* wurtzite indium monoantimonide, at a pressure of 1 GPa: hybrid DFT (HSE06) (remark: doubtful: it includes the strain energy of another functional's geometry) enthalpy difference with respect to the B1 phase -170.0 meV per atom